Formula & Space group & Functional & Result \\
\hline
Sc$_{4}$C$_{3}$ (scandium carbide) & No. 220 & r2SCAN+SOC & VB split-off energy 0.011 eV; valence-band spin splitting 0.00 meV; spin splitting of the conduction band 0.00 meV \\
intermetallic In$_{6}$GaSn$_{5}$ & No. 71 & r2SCAN & principal component of the electric field gradient at the gallium site -2.29 ×10²¹ V/m²; η$_{Q}$(Ga) 0.84; Ga quadrupolar coupling constant C$_{Q}$ (absolute value) 9.48 MHz; highest NQR transition frequency for Ga 5.27 MHz \\
intermetallic Mg$_{2}$Pt$_{2}$In & No. 71 & r2SCAN & CIELAB lightness 75; CIELAB a* (+ red, − green) 3; b* value 7; chroma (C*$_{ab}$) 8 \\
CoB$_{2}$O$_{4}$ (cobalt metaborate) & No. 15 & r2SCAN+U & electron band mass 29.00 m_e \\
intermetallic YRuGa$_{2}$ & No. 11 & r2SCAN & unscreened Drude plasma energy 3.51 eV; lowest principal unscreened plasma frequency 3.04 eV; lowest plasmon frequency 16.15 eV; absorptance averaged over the solar spectrum in the opaque limit 45 %; fraction of daylight transmitted by a 10-nm-thick film 26 %; width of the hyperbolic frequency range 0.00 eV \\
intermetallic ScCu$_{2}$Zn$_{5}$ & No. 71 & r2SCAN & average volume of scandium atoms by Bader partitioning 11.7 Å3; average volume of copper atoms by Bader partitioning 15.3 Å3; average volume of zinc atoms by Bader partitioning 14.9 Å3 \\
BaPdCu2Ga4 & R-3m & r2SCAN & interband imaginary permittivity ε″ at 3 eV 11; interband imaginary permittivity ε″ at 5 eV 6.8 \\
Cs2LaInBr6 & P21/c & r2SCAN+rVV10 shifted to the HSE06 gap & refractive index n at 7° from [100] (λ = 589 nm) 1.90; principal refractive index at 589 nm (axis nearly normal to the ab plane) 1.93; real part of the refractive index for E ∥ b at 589 nm 1.93 \\
La$_{8}$SiBi$_{3}$Te$_{4}$ & No. 166 & r2SCAN+rVV10 & plasma frequency 3.39 eV; Fermi-surface rms average of v$_{F}$ 6.11 ×10⁵ m/s; product of electrical resistivity ρ and carrier mean free path λ 26.6 ×10⁻¹⁶ Ω m²; smallest intraband plasma frequency 3.38 eV; maximum plasma frequency 3.41 eV; resistivity scaling figure of merit ρλ for the best axis 26.6 ×10⁻¹⁶ Ω m² \\
Rb$_{2}$Cd$_{3}$ScF$_{12}$ (rubidium cadmium scandium fluoride) & No. 166 & r2SCAN & Fermi-level density of states 0.13 per eV per atom \\
InSbSe & No. 8 & r2SCAN+rVV10 & electron effective mass at 20° from the normal to the bc plane 0.23 m_e; electron m* (∥ b) 0.27 m_e; electron mass 20° off the c-axis 0.35 m_e \\
Zr$_{3}$Rh$_{9}$Sn$_{3}$Si$_{2}$ (zirconium rhodium tin silicide) & No. 189 & r2SCAN & shortest Rh–Si bond length 2.38 Å; shortest Rh–Sn bond length 2.70 Å; shortest Zr–Rh bond length 2.70 Å \\